{"compound": "distorted cubic TaN(100) without adsorbates", "system": "Ru atom (bonded to 7 C, and to Ta of the surface) of intact adsorbed Ru(EtCp)2, coverage 0.65 per nm²", "method": "RPBE ΔSCF on r2SCAN+rVV10 geometries", "remark": "not checked against measurements; the thin slab distorts; the surface is metastable, as it has a lower form; a lower magnetic state wasn't used; partly dissociated, with a bond stretched by over 18%; the slab is probably too thin, so it may be 0.4 eV off; a bond of the surface opens; less sure for a transition metal in a compound", "core-level Ru 3d5/2 binding-energy shift (relative to Ru bonded to 10 C in gaseous Ru(EtCp)2, after adding the adsorbate-free surface's work function) [eV]": -2.71}
{"compound": "clean RuAl(110) surface", "system": "surface Ru atom (bonded to 6 Al and 4 Ru, and to 2 C of the adsorbate; 0.2 Å above the adsorbate-free surface's top heavy atom; one of 2 alike) beside intact adsorbed RuCp2, coverage 1.00 per nm²", "method": "r2SCAN ΔSCF on r2SCAN+rVV10 geometries", "remark": "its lab check passed, but had no case like this; partly dissociated, with a bond stretched by over 18%; at best metastable, as a reacted form is lower", "Ru 3d5/2 core-level shift with respect to the substrate line [eV]": 0.30, "Ru 3d5/2 core-level shift excluding final-state screening, relative to the same line of the substrate [eV]": 0.33, "final-state term of ΔE_B(Ru 3d5/2) relative to the substrate peak [eV]": -0.03}
{"compound": "Ru(0001), with a quarter layer of O in hcp hollows (2×2)", "system": "Ru atom (bonded to H and 5 C, and to O and 3 Ru of the surface) of intact adsorbed (benzene)(1,3-cyclohexadiene)ruthenium, coverage 0.99 per nm²", "method": "r2SCAN ΔSCF on r2SCAN+rVV10 geometries", "remark": "not checked against measurements; partly dissociated, with a bond stretched by over 18%; at best metastable, as a reacted form is lower; less sure for a transition metal in a compound", "core-level Ru 3d5/2 binding-energy shift (relative to Ru bonded to 10 C in gaseous Ru(C6H6)(chd), after adding the adsorbate-free surface's work function) [eV]": -0.46, "initial-state part of the Ru 3d5/2 shift (relative to Ru bonded to 10 C in gaseous Ru(C6H6)(chd), after adding the adsorbate-free surface's work function) [eV]": 2.01, "final-state (screening) part of the Ru 3d5/2 shift (relative to Ru bonded to 10 C in gaseous Ru(C6H6)(chd), after adding the adsorbate-free surface's work function) [eV]": -2.47}
{"compound": "hydroxylated monoclinic ZrO2 (-111) facet with 4.5 μ-OH groups per nm²", "system": "Ru atom (bonded to 10 C) of intact adsorbed Ru(EtCp)2, coverage 0.75 per nm²", "method": "HSE06 ΔSCF on r2SCAN+rVV10 geometries", "remark": "not checked against measurements; less sure for a transition metal in a compound", "core-level Ru 3d5/2 binding-energy shift (relative to Ru bonded to 10 C in gaseous Ru(EtCp)2) [eV]": -0.43}